With DFT (PBEsol), we obtain for CuAgCoTi (F-43m) a total magnetic moment per atom of 0.17 μB per atom.
With HSE06 hybrid DFT, we obtain for KAu₂PSe₄ (I222) (under 4.5 GPa pressure) (remark: without LO-TO splitting) a highest-frequency Γ mode without LO–TO splitting of 455 cm-1.
Calculations on ErSr$_{3}$Mg$_{8}$ (P-4m2) with DFT (PBEsol) yield a cell volume per atom of 29.3 A^3/atom.
With DFT (PBEsol), we obtain for KFrF$_{2}$ (R-3m) (remark: doubtful) a harmonic mean of the directional hole effective masses of 3.228 m_0.